Computed values

DFT (r2SCAN) run on Ir₂Pt₇B (R3m, no. 160) finished: average volume per atom = 14.3 Å3/atom